underdense amorphous InGaZnO₄ of density 5.53 g/cm³, O atom (of a hydroxyl; neighbours Ga at 1.87 Å (which has 4 O), In at 2.24 Å (6 O); H at 1.019 Å; 1.02 Å from the defect) at interstitial H (charge -1; as a hydroxyl; nearest metals Ga at 2.2 Å, Zn at 2.4 Å, In at 2.7 Å, Ga at 2.8 Å and Zn at 2.9 Å) / LAK on r2SCAN geometries (remark: such values missed their lab check; a learned potential made the glass; metals trap two of the electrons, and in HSE06 such forms are almost never as stable as charge +1; includes a lasting rearrangement of the glass) / NQCC C_Q for ¹⁷O 5.80 MHz / η (EFG) 0.36
Ga₂O₃ (amorphous), O atom (bonded to 3 Ga; 3.35 Å from the defect) at an O vacancy (charge 0; the missing O was bonded to 3 Ga; nearest metals Ga at 1.7 Å, Ga at 1.9 Å, Ga at 3.1 Å, Ga at 3.2 Å and Ga at 3.7 Å) / HSE06 on r2SCAN geometries (remark: such values missed their lab check; a learned potential made the glass; includes a lasting rearrangement of the glass) / NQCC C_Q for ¹⁷O 6.70 MHz
amorphous In-Ga-Zn-O (In:Ga:Zn = 4:1:1), O atom (bonded to 1 In, 2 Ga and 1 Zn at 1.87 to 2.23 Å), quenched sample no. 1, free of defects / r2SCAN with semicore states (remark: such values missed their lab check; a learned potential made the glass) / NQCC C_Q for ¹⁷O 3.26 MHz
amorphous In-Ga-Zn oxide (In:Ga:Zn = 3:1:1), O atom (bonded to 2 In and 1 Ga; 3.00 Å from the defect) at an O vacancy (charge +2; the missing O was bonded to 3 In; nearest metals In at 2.6 Å, In at 2.6 Å, In at 2.7 Å, In at 3.1 Å and In at 3.5 Å) / r2SCAN meta-GGA (remark: such values missed their lab check; a learned potential made the glass) / NQCC C_Q for ¹⁷O 4.72 MHz / η (EFG) 0.40